Simulation summary

Q: What does r2SCAN+rVV10 give for Fr5AuO2Te (P4/mmm)?
A: The electron mass m* in the basal (ab) plane is 0.61 m_0 and the electron effective mass along c is 0.36 m_0.

Q: What does r²SCAN give for BaSi2B2O8 (Pnma)?
A: The m<sub>e</sub>*[100] is 0.49 m_0, the electron effective mass along c is 0.56 m_0 and the effective mass of electrons along the crystallographic b axis is 0.58 m_0.

Task: estimate the r2SCAN+rVV10 result for F (Cmce).
Answer: electron effective mass along c 1.4 m_0, effective mass of electrons along the crystallographic b axis 5.8 m_0 and m<sub>e</sub>*[100] 6.1 m_0

Task: estimate the r2SCAN+U result for Ca<sub>2</sub>AlMoO<sub>6</sub> (P2<sub>1</sub>/c).
Answer: effective mass of electrons along the crystallographic b axis 0.99 m_0 and m<sub>e</sub>*[100] 1.9 m_0

Task: estimate the r2SCAN+rVV10 result for KDy<sub>2</sub>Cl<sub>7</sub> (P2<sub>1</sub>/c).
Answer: effective electron mass at 5° to the a* axis 1.5 m_0, effective mass of electrons along the crystallographic b axis 2.2 m_0 and m<sub>e</sub>* (5° from [001]) 3.4 m_0

Q: What does r²SCAN give for K2C2O4·H2O (C2/c)?
A: The effective mass of electrons along the crystallographic b axis is 4.8 m_0, the electron mass 6° off the [101] direction is 4.9 m_0 and the electron mass 4° off the [10−1] direction is 11 m_0.

Task: estimate the r²SCAN result for CsZn2(BO3)Cl2 (R32).
Answer: electron mass m* in the basal (ab) plane 0.48 m_0 and electron effective mass along c 0.54 m_0

Task: estimate the r2SCAN+rVV10 result for Cs2Bi2PaTe6 (C2/m).
Answer: effective mass of electrons along the crystallographic b axis 1.5 m_0, effective mass m<sub>n</sub>* for electrons 3° away from the a axis 2.3 m_0 and electron effective mass along a direction 3° from the reciprocal axis c* 13 m_0

Task: estimate the r2SCAN+rVV10 result for C<sub>7</sub>H<sub>8</sub>O<sub>2</sub>S (P-1).
Answer: electron mass 3° off the [110] direction 1.8 m_0, electron mass 16° off the [1−10] direction 4.6 m_0 and electron effective mass along a direction 16° from the reciprocal axis c* 8.8 m_0

Task: estimate the r²SCAN result for KSn(SO4)F (P-1).
Answer: electron mass 24° off the [110] direction 0.97 m_0, m<sub>e</sub>* at 18° from b 1.2 m_0 and electron effective mass along a direction 9° from the reciprocal axis c* 1.8 m_0

Task: estimate the r2SCAN+rVV10 result for C11H13NO3S (P-1).
Answer: effective mass m<sub>n</sub>* for electrons 6° away from the a axis 3.8 m_0 and electron effective mass at 7° from the normal to the ac plane 23 m_0

Q: What does r²SCAN give for EuBi(PO<sub>4</sub>)<sub>2</sub> (I-4m2)?
A: The electron effective mass along c is 15 m_0.

Q: What does r2SCAN+U give for K2V2O5 (C2/m)?
A: The effective mass of electrons along the crystallographic b axis is 1.1 m_0 and the m<sub>e</sub>* (3° from [001]) is 20 m_0.

Task: estimate the r²SCAN result for LuZn3As3 (P63/mmc).
Answer: electron mass m* in the basal (ab) plane 0.24 m_0 and electron effective mass along c 27 m_0

Q: What does r2SCAN+U give for V<sub>5</sub>W<sub>3</sub>O<sub>20</sub> (P-1)?
A: The effective mass m<sub>n</sub>* for electrons 6° away from the a axis is 26 m_0.

Q: What does r2SCAN+rVV10 give for ordered Rb<sub>0.5</sub>K<sub>0.5</sub>Se (P-62m)?
A: The electron mass m* in the basal (ab) plane is 2.9 m_0 and the electron effective mass along c is 0.14 m_0.